DFT results

## siloxane-terminated α-quartz SiO₂(0001), bare, etch step (*O)2SiF2 + HF(g) → (*O)SiF3 + *OH (HF breaking the Si-O back bond; once the site has reacted with 2 HF), 1.44 nm² cell
HSE06-D3(BJ)//r2SCAN+rVV10 results
remark: r2SCAN+rVV10 missed its lab check on barriers
activation barrier (from the adsorbed state): 0.93 eV
transition-state energy (relative to the separated reactants): 0.70 eV
reverse barrier: 0.94 eV